Task: estimate the ωB97M-V//ωB97X-D3(BJ) result for the breakup of the free negative ion WHCl⁻ into WH⁻ and Cl fragments (remark: not checked against measurements).
Answer: dissociation energy at 0 K 4.81 eV

Task: estimate the r2SCAN + T-matrix and Boltzmann transport result for a F atom occupying an As lattice site in AlAs (neutral, F relaxed off the site, like an interstitial beside a vacancy, 1e20 defects/cm³) (remark: this method missed its lab check).
Answer: reduction of the lattice thermal conductivity at 300 K 70 % and added thermal resistivity at 300 K 23 m K/kW

Task: estimate the HSE06-D3(BJ)//r2SCAN+rVV10 with a ωB97M-V cluster correction result for the reaction H(g) + Cl* → HCl(g) (abstraction by a radical) at a surface Si atom on strained Si(001)-2x1:Cl (+3.0% in-plane, negative for compression) (2.51 nm² cell) (remark: not checked against measurements).
Answer: adsorption energy before reaction (negative if bound) 0.01 eV, reaction energy (from the separated reactants to the separated products) -0.30 eV, reaction energy (from the separated reactants to the adsorbed products, before desorption) -0.54 eV and desorption energy of the gaseous product 0.24 eV

Q: What does CCSD(T)//ωB97X-D3(BJ) give for electron-impact dissociative attachment of SOF4 gas forming SF4 and O⁻ (remark: not checked against measurements)?
A: The thermochemical threshold energy at 0 K is 2.30 eV.

Task: estimate the r2SCAN result for the Σ9 (111)/(-1-15)[1-10] asymmetric tilt grain boundary in fcc Cu (remark: a lower structure may exist).
Answer: shortest Cu-Cu distance 2.40 Å

Q: What does PBE0-D3(BJ)//ωB97X-D3(BJ) give for the gas-phase reaction MoCl5 + Si(OH)2(OSiH3)2 → Mo(OSi(OH)(OSiH3)2)Cl4 + HCl (second reactant: a molecular model of a geminal silanol; surface modeled: silica) (remark: not checked against measurements)?
A: The reaction enthalpy at 298 K is -44.2 kJ/mol.

Task: estimate the PBEsol result for layered hexagonal phase of Al0.67Sc0.33N with a gallium cation fraction of 16.7%, constrained to stay flat (clamped to the wurtzite phase's (0001) plane at -2% biaxial strain, one quasi-random Al24Sc16Ga8N48 cell) (remark: the same calculation in HSE06 missed its lab check).
Answer: computed band gap (counting any defect levels) 1.6 eV

Task: estimate the rev-vdW-DF2 result for HF_ads on iridium (211).
Answer: F-H bond length within the adsorbate 0.96 Å

Q: What does ωB97M-V//r2SCAN+rVV10 give for SnMe4 adsorbed on hydroxylated α-Al2O3(0001), with 15.3 bridging OH per nm² (coverage 0.73 per nm², intact) (remark: not checked against measurements)?
A: The adsorption energy (negative if bound) is -0.55 eV.

Task: estimate the PBEsol on r2SCAN geometries result for the (10-11) coherent twin boundary in Be in P63/mmc (remark: not checked against measurements).
Answer: fault energy 450 mJ/m²

Q: What does rev-vdW-DF2 give for the reaction AlHI* → AlH* + I* on Al-terminated γ-TiAl(110) (remark: this method puts whole depositions too far uphill)?
A: The reaction energy (each species adsorbed separately) is 0.08 eV.

Q: What does DD-r2SCAN give for a defect pair of a Sn atom occupying a Ga lattice site and a missing O atom in InGaZnO4 in P2/m (with its cations ordered, on the O site with 1 Ga + 3 In neighbours at a mean 2.15 Å, net spin 0 μB at charge +3 and 1 μB at charge +2, in a metastable form at charge +2) (remark: one charge is never the lowest (negative U); the pair isn't bound at some charges; from an extrapolated curve; such values missed their lab check)?
A: The relaxation energy (charge +2, from the geometry of charge +3) is 1.37 eV.

Task: estimate the RPBE//rev-vdW-DF2 result for the bond-breaking step that turns adsorbed Al(C2H5)F2 into adsorbed Al(C2H5)F plus fluorine adatom on Al/Rh-terminated RhAl(110) (remark: this method puts whole depositions too far uphill).
Answer: reaction energy (each species adsorbed separately) 0.53 eV

Task: estimate the HSE06 result for Heusler LiNi2Sn (r2SCAN structure) (remark: the lattice has imaginary phonons at 295 K in one or more functionals).
Answer: product ρλ of resistivity and mean free path (constant mean free path) 7.35 ×10⁻¹⁶ Ω m²

Q: What does r2SCAN+rVV10 give for the reaction N-H* + BCl3 → N-BCl2* + HCl on amorphous Si2N2O with 1.7 NH2, 3.4 OH and 3.4 NH per nm² (1.18 nm² cell) (remark: its edge-sharing tetrahedra may be unusually reactive; one patch of a glass that a learned potential made; the slab has a lower form)?
A: The length of the new B-N bond in the product is 1.39 Å.

Q: What does PBE0-D3(BJ)/SMD//B3LYP-D4 with no outer waters give for the aqueous conversion of [TaO(C2H4NO2)(OH)3]⁻ (distorted octahedral, singlet, ligand bound by 1 amine N and 1 carboxyl O) to [TaO(C2H5NO2)(OH)4]⁻ (octahedral, singlet, ligand bound by 1 carboxyl O, protonated at amine N) (balanced by liquid water; ligand, in any protonation state: glycinate) (remark: not checked against measurements)?
A: The standard Gibbs energy change at 25 °C is 26.9 kJ/mol.

Task: estimate the r2SCAN+rVV10 result for coherently strained Mg on V(100) (remark: this method missed its lab check on wetting; the slab's magnetism may be an artefact).
Answer: energy per atom to add monolayer 1 from the unstrained bulk metal (negative if it wets) -0.57 eV, energy per atom to add monolayer 2 from the unstrained bulk metal 0.08 eV, energy per atom to add monolayer 3 from the unstrained bulk metal 0.06 eV, change in surface energy from the first monolayer, against the bulk metal -1.04 J/m², binding energy per atom of the first monolayer against free atoms (positive if bound) 2.39 eV and energy per atom to bury the first monolayer under the substrate's top layer 1.48 eV

Task: estimate the LC-ωPBE-D3(BJ)/SMD//B3LYP-D4 result for the Ge–H bond-breaking reaction of GeH(SiH3)F–H, a cluster model for SiGe, with HF2⁻(aq) (3 further explicit waters, etchant at 1 mol/L, associative path) (remark: this method missed its lab check).
Answer: Gibbs energy of the reactant complex relative to the separated reactants (25 °C) 19.1 kJ/mol, Gibbs energy of the intermediate relative to the separated reactants (adduct, 25 °C) 18.5 kJ/mol, Gibbs energy of the second transition state relative to the separated reactants (Ge-H breaks and H transfer, 25 °C) 126.5 kJ/mol and Gibbs energy of the product complex relative to the separated reactants (25 °C) 1.9 kJ/mol

Task: estimate the scalar-relativistic PBE0 result for a free pair of neutral rubidium and tantalum atoms (lowest electronic state found, relative to the separate atoms) (remark: not checked against measurements).
Answer: interaction energy (0.8 Å apart) 562.6 eV, interaction energy (0.9 Å apart) 350.9 eV and interaction energy (1 Å apart) 224.3 eV

Task: estimate the optB88-vdW//r2SCAN+rVV10 result for the reaction N-[C3H7Cl2Si]* + MoCl5 → N-MoCl4* + [C3H7Cl2Si]Cl at a full inhibitor layer of trichloro(propyl)silane (bound by Si(nPr)Cl3 + H* → SiC3H7Cl2* + HCl; 2.6 per nm²), less one molecule per cell, on a-Si3N4 surface bearing 4.3 NH2 groups and 4.3 NH groups per nm² (1.16 nm² cell) (remark: not checked against measurements; its edge-sharing tetrahedra may be unusually reactive; one patch of a glass that a learned potential made; the slab has a lower form).
Answer: reaction energy (from the separated reactants to the adsorbed products) -2.07 eV

Q: What does PBE0-D3(BJ)/SMD//B3LYP-D4 give for the oxidative attack of peracetic acid on the Si–Ge bond of Si(GeH3)(OH)2–GeH3 (a cluster mimicking SiGe) in aqueous medium (3 further explicit waters, etchant at 1 mol/L, multistep oxidation) (remark: this method missed its lab check)?
A: The Gibbs energy of the reactant complex relative to the separated reactants (25 °C) is 12.7 kJ/mol, the Gibbs energy of the first transition state relative to the separated reactants (Si-O forms and 2 H transfers, 25 °C) is 67.8 kJ/mol, the Gibbs energy of the intermediate relative to the separated reactants (adduct, 25 °C) is 63.2 kJ/mol, the Gibbs energy of the second transition state relative to the separated reactants (Ge-O forms, Si-Ge breaks and O-O breaks, 25 °C) is 58.6 kJ/mol and the Gibbs energy of the product complex relative to the separated reactants (25 °C) is -440.9 kJ/mol.

Task: estimate the LAK + Landauer transport result for the Σ3 (110)/(114)[1-10] asymmetric tilt grain boundary in CsCl-type RuAl (remark: the same calculation in r2SCAN missed its lab check on pure metals' clean boundaries).
Answer: specific resistance 1.39 fΩ m², mean electron reflection probability (incident from the (110) grain) 65.7 %, mean electron reflection probability (incident from the (114) grain) 64.3 % and Landauer conductance per area 0.4665 ×10¹⁵ S/m²

Task: estimate the B2GP-PLYP-D3(BJ)//ωB97X-D3(BJ) result for the gas-phase dissociative electron attachment e⁻ + Si(iBu)Cl3 → SiCl3⁻ + iBu (remark: not checked against measurements).
Answer: thermochemical threshold energy at 0 K 1.00 eV

Q: What does HSE06 on r2SCAN+rVV10 geometries give for polar o-ZrO2 with 18.8% of the cations replaced by Ti (stress-free, one quasi-random Zr26Ti6O64 cell, lowest unconstrained path found for polarization reversal in 32 formula units) (remark: the saddle is unconfirmed)?
A: The computed band gap (at the transition state) is 4.7 eV.